Calculated properties

G0W0 from r2SCAN run on F6GeO18S8Se2 in P-1, triclinic finished: calculated difference between the direct and fundamental G0W0 band gaps without excitonic effects = 0.00 eV